Calculated properties

| Formula | Symmetry | Case | Functional | Remark | Result |
|---|---|---|---|---|---|
| tetragonal AgCu2PTe4 | I-42m | - | r2SCAN+rVV10 | - | computed bandgap energy 0.00 eV |
| orthorhombic CrFeP | Pnma | - | r2SCAN | - | computed Eg^dir 0.66 eV |
| tetragonal TmCoB | P4/nmm | - | r2SCAN | - | bulk modulus B0 100 GPa |
| cubic Pr2Sn2O7 | Fd-3m | atoms: as cut | G₀W₀@r2SCAN | 4f levels left out | computed G₀W₀ gap 4.99 eV |
| tetragonal LaSnO | P4/nmm | face: (0 0 1) | r2SCAN, with faces that a learned potential relaxed and DFT didn't | - | nanoparticle formation energy ΔEf at a size of 5 nm, using slab models relaxed only with a machine-learned interatomic potential -2.154 eV per atom |
| Cu7AuIn8Te16 | I-4 | - | HSEsol | - | magnetic moment per atom 0.00 μB per atom |
| tetragonal Cd3BeSe4 | I-42m | - | r2SCAN+rVV10 | - | hydrogenic donor binding energy 21.0 meV; donor Bohr radius 35.4 Å; static dielectric constant for point-charge screening 9.7 |
| ThTaN3 | Pnma | (100) surface | r2SCAN | - | surface energy 1.46 J m-2 |
| monoclinic AuO | C2/m | - | r2SCAN+rVV10 | - | crystallographic density Dx 11.86 g cm⁻³; decomposition energy (negative if stable) 63 meV per atom; E_coh 3.41 eV per atom |
| rhombohedral Sn3Te4 | R-3m | scheme: MBD-FI, parts: layers | HSE06+MBD-FI (on r2SCAN+rVV10's structures) | - | interlayer binding energy (HSE06+MBD-FI) 19.5 meV/Å² |
| monoclinic SrLaZnRuO6 | Pc | - | r2SCAN | - | shear modulus 62 GPa; Young's modulus 164 GPa |
| cubic BaSr26O27 | Fm-3m | - | r2SCAN0 | - | computed bandgap energy 5.73 eV |